A Ga atom (bonded to 4 O; 3.22 Å from the defect) at interstitial H (charge -1; as a hydroxyl; nearest metals Ga at 2.4 Å, Ga at 2.5 Å, Zn at 2.8 Å, Ga at 2.9 Å and Ga at 3.1 Å) in amorphous InGaZnO₄ was studied in LAK on r²SCAN geometries (remark: such values missed their lab check; a learned potential made the glass; metals trap two of the electrons, and in HSE06 such forms are almost never as stable as charge +1), where its ⁷¹Ga quadrupolar coupling constant C_Q equals 10.5 MHz.